According to LDA, calcium-doped Hf$_{0.5}$Zr$_{0.5}$O$_2$ in the polar Pca2_1 phase, Ca on 3.12% of cation sites with compensating V_O on 1.56% of O sites ((001) film at -3% biaxial strain, one quasi-random Zr16Hf15CaO63 cell, uniform polarization reversal with the polar and spacer layers swapping roles) (remark: not checked against measurements) has a barrier height for polarization switching of 53.5 meV per formula unit, an energy of the polarization-reversed state with respect to the starting state, for a fixed dopant arrangement of 27.6 meV per formula unit and a P$_s$ along c (ΔP/2) of 58.9 μC/cm2.

According to r²SCAN+rVV10, barium-doped ZrO$_2$ in the polar Pca2_1 phase, Ba on 3.12% of cation sites with compensating V_O on 1.56% of O sites ((001) film at +2% biaxial strain, one quasi-random Zr31BaO63 cell, uniform polarization reversal with oxygen crossing the cation planes, through Pbcm) (remark: not checked against measurements) has a barrier height for polarization switching of 135.0 meV per formula unit, an energy of the polarization-reversed state with respect to the starting state, for a fixed dopant arrangement of 0.0 meV per formula unit and a P$_s$ along c (ΔP/2) of 67.4 μC/cm2.

According to r²SCAN, polar orthorhombic (Pca21) ZrO2 with Ce on 6.25% of the cation sites, with the dopants filling adjacent cation planes in turn, normal to the polar phase's b axis (stress-free, Zr30Ce2O64 cell, uniform polarization reversal through the tetragonal structure) (remark: not checked against measurements) has a barrier height for polarization switching of 33.1 meV per formula unit, an energy of the polarization-reversed state with respect to the starting state, for a fixed dopant arrangement of -0.1 meV per formula unit and a P$_s$ along c (ΔP/2) of 49.1 μC/cm2.

At the GGA-PBEsol level, orthorhombic Pca2_1 ZrO$_2$ with Y and Ge on 6.25% and 3.12% of the cation sites and compensating V_O on 1.56% of the O sites (stress-free, one quasi-random Zr29Y2GeO63 cell, uniform polarization reversal with the polar and spacer layers swapping roles) (remark: not checked against measurements) shows a barrier height for polarization switching of 30.7 meV per formula unit, an energy of the polarization-reversed state with respect to the starting state, for a fixed dopant arrangement of 21.2 meV per formula unit and a P$_s$ along c (ΔP/2) of 46.2 μC/cm2.

At the HSE06 on r²SCAN+rVV10 geometries level, polar o-Hf$_{0.5}$Zr$_{0.5}$O$_2$ with 6.25% of the cations replaced by Ge ((001) film at +2% biaxial strain, one quasi-random Hf15Zr15Ge2O64 cell, uniform polarization reversal through the tetragonal structure) (remark: not checked against measurements; the path passes a structure below both polar states; the tetragonal structure is distorted) shows a barrier height for polarization switching of 7.1 meV per formula unit.

According to r²SCAN+rVV10, gadolinium-doped ZrO$_2$ in the polar Pca2_1 phase, Gd on 6.25% of cation sites with compensating V_O on 1.56% of O sites ((111) film at -1% biaxial strain, one quasi-random Zr30Gd2O63 cell, uniform polarization reversal with oxygen crossing the cation planes, through Pbcm) (remark: not checked against measurements) has a barrier height for polarization switching of 141.6 meV per formula unit, an energy of the polarization-reversed state with respect to the starting state, for a fixed dopant arrangement of 24.1 meV per formula unit, a P$_s$ along c (ΔP/2) of 67.0 μC/cm2 and a spontaneous polarization in the film thickness direction of 39.4 μC/cm2.

According to r²SCAN+rVV10, Pca2₁ ZrO$_2$ with Gd on 6.25% and Ta on 6.25% of the cation sites (stress-free, one quasi-random Zr28Gd2Ta2O64 cell, uniform polarization reversal through the tetragonal structure) (remark: not checked against measurements; probably an upper bound) has a barrier height for polarization switching of 35.7 meV per formula unit.

According to HSE06 on r²SCAN+rVV10 geometries, polar orthorhombic (Pca21) Hf0.5Zr0.5O2 with Gd on 3.12% of the cation sites and Ta on 3.12% of the cation sites (stress-free, one quasi-random Hf15Zr15GdTaO64 cell, uniform polarization reversal with oxygen crossing the cation planes, through Pbcm) (remark: not checked against measurements) has a barrier height for polarization switching of 178.2 meV per formula unit.